Simulation summary

Compound	Symmetry	Case	Functional	Remark	Result
amorphous oxide with a metal composition of In:Ga:Zn = 1:3:2	-	Ga atom (neighbours O at 1.82, 1.84, 1.87 and 1.89 Å; nearest metal Zn at 2.81 Å; 2.32 Å from the defect) at interstitial H (charge +1; as a hydroxyl; nearest metals Ga at 2.3 Å, Zn at 2.4 Å, Zn at 2.4 Å, Ga at 2.7 Å and Zn at 2.7 Å)	LAK on r²SCAN geometries	such values missed their lab check; a learned potential made the glass	quadrupole coupling C_Q of ⁷¹Ga -14.5 MHz; field-gradient asymmetry η 0.79
parallel bilayer of GaSe-type AlSe on SnS2 with its upper layer shifted 5/12 of the cell's long diagonal from AbC CaaC stacking	-	site letters ordered from the bottom, upper-case letters for anions, strained to a shared in-plane lattice, AbC AbbA configuration at 1/3	r²SCAN+rVV10	not checked against measurements	energy relative to AbC AbbA stacking 8.04 meV per unit cell; interlayer spacing between the facing atomic planes 3.269 Å; electrostatic potential step (vacuum above minus below) 81.7 mV
wurtzite ZnS with Cd on 33.3% of the cation sites	-	stress-free, one quasi-random Zn32Cd16S48 cell	DFT (r2SCAN)	not checked against measurements	static permittivity perpendicular to c (at fixed strain) 8.58; static permittivity along c (at fixed strain) 9.12; optical permittivity perpendicular to c 5.39; optical permittivity along c 5.49
α-cristobalite SiO2(101) with 4.9 single silanols per nm²	-	band of the free O-H stretch of hydrogen-bonded OH2 bonded to Y (one mode per cell) at the reacting site before the step Y-O-H* + HfCl4 → Y-O-HfCl3* + HCl (earlier: YCp3 binds at O-H and loses Cp as CpH, then H2O replaces the grafted group's Cp with OH, releasing CpH (twice)), 1.6 nm² cell	rev-vdW-DF2	not checked against measurements; one OH had gained or lost an atom beforehand, which the equation doesn't show	infrared intensity (per cell, field normal to the surface) 45 km/mol
COOH adsorbed on Ru(0001) precovered with 2.5 acac per nm²	-	1.59 nm² cell, acac: acetylacetonate	rev-vdW-DF2	this method missed its lab check on clean surfaces	formation energy (against H2O(g), CH4(g) and H2(g)) 1.13 eV
Cl_Sc at the CSL interface between Al3Sc(111) and wurtzite AlN(000-1) with N termination of the AlN	-	1 solute per 1.16 nm², 4:13 surface unit cell match, twist angle 13.9°, AlN strain 3.2% and 3.2%	DFT-PBEsol	the same calculation in r2SCAN missed its lab check; an idealized interface, with no sites tried inside the AlN; a lower, rearranged form isn't counted; the conductor would break within itself first; the fracture surfaces are metastable; includes a transfer of charge that parted faces wouldn't have	Rice-Wang change in the work of separation per solute atom (negative if embrittling) (solute on the AlN fracture surface) -0.03 eV
HfO2:Al,H (antipolar Pbca, Al = 6.25% of cations, H = 3.12% of anions)	-	σ = 0, single SQS configuration, Hf30Al2O62H2	DFT (r2SCAN)	not checked against measurements	energy relative to the polar Pca21 phase 5.1 meV per formula unit
aqueous cleavage of the Si-O bond of SiF-O at a corner of the prism Si6O9, on the edge between its two triangles, whose other corners bear H (a cluster model of SiO2) by water	-	associative route in pure H₂O, 3 explicit waters in addition to the reactants	PBE0-D3(BJ)/SMD//B3LYP-D4	this method missed its lab check; the change with temperature is unreliable	log10 of the Eyring rate per bond in s⁻¹ (80 °C, in pure water) 2.3; log10 of the Eyring rate per bond in s⁻¹ (160 °C, in pure water) 2.7
the gas-phase dissociative electron attachment e⁻ + Cr(CO)4(SMe2) → Cr(CO)3(SMe2)⁻ + CO	-	-	PBE0-D3(BJ)//ωB97X-D3(BJ)	not checked against measurements; the double hybrid and the other functionals disagree	thermochemical threshold energy at 0 K 0.74 eV
h-boron nitride	-	point defect B(N), total magnetic moment 0 μB for q = 0 and 1 μB for q = -1	DD-r²SCAN	-	mass-weighted displacement ΔQ between the charge states (0/-1) 1.17 amu^½ Å; largest displacement of an atom between the charge states (0/-1) 0.21 Å
wurtzite aluminum nitride	P63mc	point defect Ce(Al), uncharged, 1 unpaired spin per defect, 1×10^20 defects per cm³, mean over directions	HSE06 (partly with r²SCAN force constants) + T-matrix and Boltzmann transport	the same calculation in r2SCAN missed its lab check; leaves out scattering by the defect's spin or reorientation	lattice thermal conductivity at 300 K (with only the defect's mass change) 132 W/(m K); lattice thermal conductivity at 300 K (with only the defect's force-constant change) 149 W/(m K)
monolayer WSe2	-	one impact of a neutral 25 eV Xe atom, normal incidence, impact line 0.51 Å from a top Se atom and 1.48 Å from a W atom 1.7 Å below the top, slab at 0 K	r²SCAN+rVV10 on r²SCAN geometries	not checked against measurements; one trajectory, not a mean	lasting energy change (of the relaxed slab and whatever left it, at rest, over the untouched slab and the free projectile) 6.69 eV
low-density a-InGaZnO4 (ρ = 4.75 g/cm³)	-	O atom (of a hydroxyl; neighbours Ga at 1.96 Å (which has 4 O), In at 2.20 Å (6 O), In at 2.49 Å (6 O); H at 0.982 Å; 0.98 Å from the defect) at interstitial H (charge +1; as a hydroxyl; nearest metals Zn at 2.4 Å, Ga at 2.5 Å, Ga at 2.6 Å, In at 2.8 Å and In at 3.0 Å), convolved with a 1 eV broadening function, energies calibrated on the observed peak of ZnO	r²SCAN with half a core hole	not checked against measurements; a learned potential made the glass; includes a lasting rearrangement of the glass	peak cross-section of the O K-edge absorption (the only peak) 1.39 Mb
one CH4 molecule on free-standing graphene with a six-atom hole (one ring)	-	in its physisorption well	rev-vdW-DF2 on r²SCAN+rVV10 geometries	the molecule can also react with the sheet	size of the largest atomic moment that opposes the main one (in its PAW sphere) 0.52 μB; size of the largest atomic moment (in its PAW sphere) 0.52 μB
the aqueous reaction H2O2 + Sn(OH)3(OSnF(OH)2) → SnF(OH)2(OOH) + Sn(OH)4	-	undissociated molecules at 1 mol/L in pure water, no explicit solvent	ωB97M-V/SMD//B3LYP-D4	checked against only a few measurements	Gibbs energy of reaction at 25 °C 17.9 kJ/mol; electronic energy of reaction 31.6 kJ/mol
phenol adsorbed on bare Si(100), with buckled dimers (p(2×2))	-	coverage 0.85 per nm², intact	r²SCAN+rVV10	-	vacuum level shift on adsorption -0.83 eV
baddeleyite (zirconium dioxide)	-	point defect Ni(Zr), total magnetic moment 1 μB for q = -1 and 2 μB for q = -2	hybrid DFT (HSE06)	such values missed their lab check	emission width at 0 K (electron capture at charge -1) 0.63 eV
a single Ti adatom on Zn(0001)	-	-	RPBE	the same calculation in r2SCAN+rVV10 missed its lab check on metal adatoms; functionals disagree on its spin	adsorption energy from the free atom (negative if bound) -2.552 eV
(430) iridium surface	Fm-3m	unreconstructed (110) vicinal	r²SCAN+rVV10 on rescaled PBEsol geometries	not checked against measurements	surface energy 3.6 J/m2
substrate-free HfO2 film 5 cation layers thick, cut parallel to the (211) plane of the antipolar Pbca crystal	-	indexed using lattice parameters 10.0, 5.2 and 5.0 Å, applied biaxial strain of +1.5%, nothing adsorbed	r²SCAN+rVV10	not checked against measurements; it may have no barrier to the lower form; only metastable	surface energy (mean of both faces, relative to the equally strained crystal) 1.7 J/m2; energy relative to the bulk monoclinic (P21/c) phase without strain 533.4 meV per cation; energy above the lowest structure found for this film 14 meV per cation; magnitude of the difference between its faces' vacuum levels 0.00 eV
fourth intermediate in the aqueous cleavage of the Si-Si bond of SiF3-SiF3 (a cluster model of silicon) by F⁻	-	3 further explicit waters, etchant at 1 mol/L, associative path; at this point: with the bond broken and a new group on the center	ωB97M-V/SMD//B3LYP-D4	-	intrinsic atomic orbital charge on the central Si 2.06 e; intrinsic atomic orbital charge on the leaving Si 0.96 e; Si-O Wiberg bond order (new bond) 0.67
aqueous oxidation of the Si-Si bond of SiH(OSiH3)(SiH3)-SiH3 (a cluster model of silicon's native oxide) by ClO⁻	-	3 further explicit waters, etchant at 1 mol/L, a second alternative to the lowest path found, multistep oxidation	ωB97M-V/SMD//B3LYP-D4	this method missed its lab check; only the oxidant's O transfer was searched, and its Cl transfer may be much faster	Gibbs energy barrier at 25 °C (largest rise from the reactants or any minimum reached first) 47.6 kJ/mol
SiFCH3* dissociation to CH3* and SiF* on the mixed Ni/Si termination of NiSi(010) (b < a < c setting)	-	-	rev-vdW-DF2	not checked against measurements	reaction energy (each species adsorbed separately) -0.39 eV
amorphous Ta75Si25 with one added Li atom	-	starting positions at the largest voids, after relaxation, mean over sites	PBEsol on r²SCAN geometries	the same calculation in r2SCAN missed its lab check; a learned potential made the glass; single hops understate the barrier to diffusion	barrier of the easiest single hop 0.81 eV; solution energy at the easiest hop's saddle (against bulk Li) 2.17 eV
(110) surface of niobium carrying 7.3 F per nm² on the terrace	-	etch step *NbOF + *F → NbOF2(g) (the Nb is an adatom, and takes F from the terrace), lateral cell area of 1.23 nm²	transition-state theory on RPBE//r²SCAN+rVV10	not checked against measurements; a higher saddle may lie on the way; a structure isn't fully relaxed; its electronic state is in doubt; the products lie above the transition state	log10 of the rate constant of crossing the barrier in s⁻¹ (25 °C) 9.5; log10 of the rate constant of crossing the barrier in s⁻¹ (250 °C) 11.3; log10 of the rate constant of crossing the barrier in s⁻¹ (600 °C) 12.3
amorphous Ga2O3	-	O atom (neighbours Ga at 1.81 Å (which has 4 O), Ga at 1.82 Å (5 O), Ga at 2.09 Å (6 O)), defect-free, melt-quenched sample 8, broadened by 1 eV, energy scale aligned to the experimental peak of ZnO	r²SCAN with a full core hole	not checked against measurements; a learned potential made the glass	peak cross-section of the O K-edge absorption (1st of 3 peaks) 1.12 Mb; peak cross-section of the O K-edge absorption (2nd of 3 peaks) 0.69 Mb; peak cross-section of the O K-edge absorption (3rd of 3 peaks) 0.66 Mb
MgZnO2 (Pmc21) with Sn on 12.5% of the Mg sites (2.6×10²¹ cm⁻³)	-	ordered alloy, periodic array of neutral dopants, at the undoped r2SCAN lattice, no spin-orbit coupling	DFT (r2SCAN)	not checked against measurements; the host is distorted throughout the cell; the conduction band edge is ill-defined	shift on doping of the lowest level into which the conduction band edge splits -1.750 eV; spectral weight of the lowest level into which the conduction band edge splits 42 %; shift on doping of the second-lowest level into which the conduction band edge splits 1.019 eV; spectral weight of the second-lowest level into which the conduction band edge splits 51 %
Zn diffusion along the symmetrical [1-10] tilt boundary (Σ = 3, (112) boundary plane) in body-centred cubic Mo	-	-	DFT (r2SCAN)	this method missed its lab check	energy of the substitutional Zn above the most stable state of Zn there 0.00 eV; energy of the pair of substitutional Zn and a vacancy on Mo sites above the most stable state of Zn there 2.55 eV
gaseous La(allyl)3	-	name: tris(allyl)lanthanum	ωB97M-V//ωB97X-D3(BJ)	-	change in the cation's energy on relaxing from the neutral's geometry -0.54 eV
titanium trialuminide	I4/mmm	Os impurity, chemical-potential range limited by precipitation of the pure elements or by vacancies forming spontaneously, without other compounds as competing phases	DFT (r2SCAN)	this method missed its lab check; this route is in doubt	equilibrium activation energy of diffusion by Al vacancies, from its most stable site (Ti-rich) 3.04 eV; equilibrium activation energy of diffusion by Al vacancies, from its most stable site (Al-rich) 5.30 eV
the reaction (Cp)* → cyclo[CCHCHCHCH]* + H* on Si-terminated PtSi(011) (axes b < a < c) precovered with 15.8 Si per nm²	-	1.58 nm² cell	harmonic transition-state theory on r²SCAN+rVV10//rev-vdW-DF2	the same calculation in rev-vdW-DF2 missed its lab check on clean surfaces' barriers; the surface itself rearranges; the layer rearranges into a higher form than its reference, and a lower one may exist; an adsorbed state may be short-lived; the search may have missed a lower arrangement of the layer	log10 of the forward rate constant in s⁻¹ (200 °C) 1.1; log10 of the forward rate constant in s⁻¹ (300 °C) 3.6; log10 of the forward rate constant in s⁻¹ (400 °C) 5.3
amorphous In-Ga-Zn oxide (In:Ga:Zn = 2:1:2)	-	In atom (with a share of the trapped electrons; neighbours O at 2.21, 2.22, 2.34 and 2.64 Å; nearest metal Ga at 3.09 Å; 1.89 Å from the defect) at an O vacancy (charge 0; the missing O was bonded to 2 In and 1 Zn; nearest metals In at 1.9 Å, Zn at 2.3 Å, Zn at 2.6 Å, In at 2.7 Å and Zn at 3.2 Å)	DFT (r2SCAN)	not checked against measurements; a learned potential made the glass; it may ionize in a larger cell; with the core hole its sign may differ	initial-state In 1s binding-energy shift (relative to its element's mean in the defect-free film) 0.12 eV; initial-state In 1s binding-energy shift (relative to the same atom without the defect) -0.02 eV